Calculated properties

At the DFT-r2SCAN level, hexagonal As₂Fe₃SiTi₃ (#189) shows an average volume per atom of 13.7 Å³/atom.
According to DFT-r2SCAN, Heusler Cu2HfAl (Fm-3m) has a K_0 of 149 GPa.